* cubic C (carbon) in Fd-3m, #227, N_C–Si_C pair, charge 0, spin 1/2, about Cs symmetry, nucleus: C with 4 C at 1.53 to 1.54 Å, 3.72 Å from the atom with the most spin, mean of 2 alike: DD-PBE0 on HSE06 geometries isotropic ¹³C hyperfine coupling a 13.0 MHz, axial ¹³C hyperfine coupling b (A∥ = a + 2b) 1.21 MHz, net spin on the atom (in its Voronoi cell) 0.010 electrons
* zinc-blende silicon carbide, Mn_Si, 3C polytype, charge +1, spin 1, about Td symmetry, nucleus: C with 4 Si at 1.88 to 1.89 Å, 3.62 Å from the atom with the most spin, mean of 12 alike: DD-PBE0 on HSE06 geometries (remark: may be spin-contaminated) isotropic ¹³C hyperfine coupling a 0.42 MHz, axial ¹³C hyperfine coupling b (A∥ = a + 2b) 0.54 MHz, net spin on the atom (in its Voronoi cell) 0.000 electrons